{"formula": "gaseous Mo(NCMe)2", "case": "name: bis(acetonitrile)molybdenum", "xc": "ωB97M-V//ωB97X-D3(BJ)", "weight of Mo-centered 4d orbitals in the vertical-ionization hole orbital [%]": 64, "weight of Mo-centered 5s orbitals in the vertical-ionization hole orbital [%]": 18, "weight of C-centered 2p orbitals in the vertical-ionization hole orbital [%]": 10, "weight of N-centered 2p orbitals in the vertical-ionization hole orbital [%]": 4, "RMS radius of the orbital vacated by vertical ionization [Å]": 1.5}